First-principles data

r2SCAN+rVV10 predicts that GeIrF8 (C2) has a volume of 11.6 Å³/atom.

DFT (r2SCAN) gives YCu3Ge2 (Pmmn) a net moment of 0.00 μB/atom.

r2SCAN+rVV10 predicts that Cu5SeS4 (I4/mmm) has a density of 5.96 g/cm³, an energy above competing phases of 95 meV/atom, a cohesive energy of 3.74 eV/atom and a states at Fermi level of 0.52 per eV per atom.

DFT (r2SCAN) predicts that GaAl3O6 (I41/amd) has an energy of formation of -3.00 eV/atom.

DFT (r2SCAN) predicts that Nb3V2Mn7 (R3m) has a largest atomic moment of 2.43 μB, a magnetisation of 0.00 T and a size of the spin polarisation at Fermi level of 0.00 %.

DFT (r2SCAN) gives ZnPdF6 (R-3) an energy of formation of -1.91 eV/atom.

r2SCAN+rVV10 predicts that Mg2HgO3 (C2/m) has a density of 7.07 g/cm³, an energy above competing phases of 22 meV/atom and a cohesive energy of 4.30 eV/atom.

DFT (r2SCAN) gives NaLi7I8 (Fm-3m) a density of 4.01 g/cm³, an energy above competing phases of 26 meV/atom and a cohesive energy of 2.76 eV/atom.

hybrid DFT (HSE06) gives Cr5O12 (R-3c) a net moment of 0.00 μB/atom.

DFT (r2SCAN) gives LiLu2TaO6 (Pmn21) a density of 8.25 g/cm³.

r2SCAN+rVV10 gives Ca5P3 (001) (Pnma) an ionization energy of 2.54 eV.

r2SCAN+rVV10 predicts that CdGaAsO (P-3) has a density of 5.32 g/cm³, an energy above competing phases of 88 meV/atom and a cohesive energy of 3.51 eV/atom.

DFT (r2SCAN) gives Y3O5 (C2) (remark: the magnetic order is undecided) a net moment of 0.03 μB/atom.

r2SCAN+rVV10 predicts that AgCu2SbS4 (001) (I-42m) has a surface energy of 0.49 J/m2.

DFT (r2SCAN) predicts that Sr2ScO3 (Immm) has a bulk modulus of 97 GPa.

DFT (r2SCAN) gives La3Mn2N6 (110) (I4/mmm) a surface energy of 0.81 J/m2.